Simulation summary

HSE run on Rb3Sc2AlSb3H3 [R3] finished: calculated lowest direct band-gap energy E_dir = 2.269 eV
r²SCAN run on orthorhombic Ge2Si [Imma, no. 74] finished: calculated lowest direct band-gap energy E_dir = 1.143 eV